First-principles data

At the r2SCAN+rVV10 level, a vacuum-separated ZrO2 (010) slab containing 6 cation planes and constructed from the antipolar orthorhombic structure (space group Pbca) (10.1 × 5.3 × 5.1 Å cell setting, +1.5% equibiaxial strain, adsorbate-free) (remark: not checked against measurements; the k-mesh can miss a band edge) shows an E_vac − E_VBM averaged over both surfaces of 8.11 eV, an E_vac − E_CBM averaged over both faces of 4.49 eV and a calculated energy band gap (counting any surface states) of 3.63 eV.

According to one-shot HSE06 on r2SCAN+rVV10 orbitals and geometries, a free-standing (-101) film of 8 cation layers cut from monoclinic (P21/c) HfO2 (bare) (remark: not checked against measurements; the k-mesh can miss a band edge) has an E_vac − E_VBM averaged over both surfaces of 7.64 eV, an E_vac − E_CBM averaged over both faces of 1.91 eV and a calculated energy band gap (counting any surface states) of 5.73 eV.

At the one-shot HSE06 on r2SCAN+rVV10 orbitals and geometries level, an unsupported 5-cation-layer Hf0.5Zr0.5O2 (111) slab cleaved from the monoclinic P21/c phase (layer-by-layer Hf/Zr alternation, 1 O per surface exchanged for Cl (2 Cl per O) in a 49 Å² cell) (remark: not checked against measurements; the k-mesh can miss a band edge) shows an E_vac − E_VBM averaged over both surfaces of 8.31 eV, an E_vac − E_CBM averaged over both faces of 3.45 eV and a calculated energy band gap (counting any surface states) of 4.86 eV.